Computed values

Q: What does DFT (PBEsol) give for cubic NbO [No. 221]?
A: The near-Fermi-level density of states (DOS, window half-width ≈ 0.2 eV) is 0.373 states/eV per atom, the direction-averaged Drude plasma frequency is 5.558 eV and the orientation-averaged ρλ product is 10.02 10⁻¹⁶ Ω m².

Q: What does DFT (PBEsol) give for orthorhombic ordered SrSe0.25S0.5Te0.25 [No. 47] (remark: without LO-TO splitting)?
A: The maximum zone-center phonon frequency (no LO-TO splitting) is 214 cm⁻¹.